Computed values

With DFT (r2SCAN), we obtain for a neutral V_O center in MgCd₄O₅ in I4/m (O-rich) a formation energy of 2.7 eV.
With DFT (r2SCAN), we obtain for a neutral V_S center in AgPtAsS₂ in Cmc2₁ (S-rich) a formation energy of 1.6 eV.
Calculations on a neutral O vacancy in BaRu2O6 in P-31m (O-rich) with DFT (r2SCAN) yield a formation energy of 3.2 eV.
With DFT (r2SCAN), we obtain for a neutral V_N center in CaBe₂N₂ in I4/mcm (N-rich) a formation energy of 5.3 eV.